HfSiC2 in P3m1 by DFT-r2SCAN -> volume 13.1 Å³ per atom
SbB3N4 in P-43m by DFT-r2SCAN -> volume 8.4 Å³ per atom